B₂BaMnO₅ (P2₁/c) | r²SCAN+U and HSE06 | electronic permittivity: 2.91 | ionic permittivity: 4.82 | refractive index: 1.70 | birefringence: 0.047 | reflectance below the gap: 0.068 | electronic polarisability: 10.9 Å³ per formula unit
Ba4InNbO8 (Cmmm) | r2SCAN | electronic permittivity: 4.20 | ionic permittivity: 21.7 | refractive index: 2.05 | birefringence: 0.025 | reflectance below the gap: 0.119 | electronic polarisability: 28.6 Å³ per formula unit
CaO₄Rh₂ (Pnma) | r2SCAN | electronic permittivity: 7.86 | ionic permittivity: 5.00 | refractive index: 2.80 | birefringence: 0.181 | reflectance below the gap: 0.225 | electronic polarisability: 12.6 Å³ per formula unit
MoO₈TiY₂ (I-4) | r2SCAN | electronic permittivity: 4.61 | ionic permittivity: 12.5 | refractive index: 2.15 | birefringence: 0.071 | reflectance below the gap: 0.133 | electronic polarisability: 19.0 Å³ per formula unit
AgFeF4 (Pmna) | HSE06 | electronic permittivity: 2.76 | refractive index: 1.66 | birefringence: 0.073 | reflectance below the gap: 0.062 | electronic polarisability: 7.16 Å³ per formula unit
K₂MnO₇V₂ (P-42₁m) | HSE06 | electronic permittivity: 2.89 | refractive index: 1.70 | birefringence: 0.158 | reflectance below the gap: 0.067 | electronic polarisability: 18.9 Å³ per formula unit
Ga₂STe₂ (Imm2) | HSE06 | electronic permittivity: 7.52 | refractive index: 2.74 | birefringence: 0.191 | reflectance below the gap: 0.217 | electronic polarisability: 23.1 Å³ per formula unit
HgCdS2 (R3m) | HSE06 | electronic permittivity: 6.45 | refractive index: 2.54 | birefringence: 0.040 | reflectance below the gap: 0.189 | electronic polarisability: 15.6 Å³ per formula unit
Ga₅O₁₄SnY₃ (P321) | HSE06 | electronic permittivity: 3.56 | refractive index: 1.89 | birefringence: 0.043 | reflectance below the gap: 0.094 | electronic polarisability: 31.0 Å³ per formula unit
CaFe4(PO4)4 (P1) | HSE06 | electronic permittivity: 2.60 | refractive index: 1.61 | birefringence: 0.060 | reflectance below the gap: 0.055 | electronic polarisability: 31.9 Å³ per formula unit
Ge₂SiSn (I-42d) | HSE06 | electronic permittivity: 15.1 | refractive index: 3.88 | birefringence: 0.035 | reflectance below the gap: 0.348 | electronic polarisability: 19.4 Å³ per formula unit
rhombohedral beta-copper(I) thiocyanate | HSE06 | electronic permittivity: 4.02 | refractive index: 2.01 | birefringence: 0.463 | reflectance below the gap: 0.112 | electronic polarisability: 8.13 Å³ per formula unit